When the gas-phase protolysis SnClF + HF → SnF2 + HCl is calculated with CCSD(T)//ωB97X-D3(BJ), the reaction enthalpy at 298 K is 19.1 kJ/mol. When the gas-phase reaction CH2CCHNH2 → CHCCHNH + H2 is calculated with ωB97M-V//PBE0-D3(BJ) (remark: not checked against measurements), the reaction enthalpy at 298 K is 129.6 kJ/mol. We ran r²SCAN-D4//ωB97X-D3(BJ) on the Cu(CH$_3$N(CH$_3$)CH$_2$CH(CH$_2$)O)(dmap) + H$_2$ product channel of the gas-phase Cu(dmap)2 + H reaction (dmap: 1-dimethylamino-2-propoxide) (remark: the same calculation in ωB97M-V missed its lab check on transition metals' reaction enthalpies; a species has a lower, rearranged form) and found that its reaction enthalpy at 298 K is -55.2 kJ/mol. When the gas-phase formation of TaBrCl$_4$ and HCl from TaCl$_5$ and HBr by protonolysis is calculated with CCSD(T)//ωB97X-D3(BJ) (remark: the same calculation in ωB97M-V missed its lab check on transition metals' reaction enthalpies), the reaction enthalpy at 298 K is -0.6 kJ/mol.